DFT results

Q: What does r²SCAN on r²SCAN+rVV10 geometries give for a surface Ge atom (bonded to 3 Ge, and to Mo of the adsorbate; 0.5 Å below the adsorbate-free surface's top heavy atom) beside intact adsorbed MoO2Cl2 on bare Ge(100) slab with p(2×2) dimer buckling (at a coverage of 0.78/nm²)?
A: The Bader charge on Ge in the ground state is -0.04 e and the Bader charge of Ge with the core hole (hole charge included) is -0.38 e.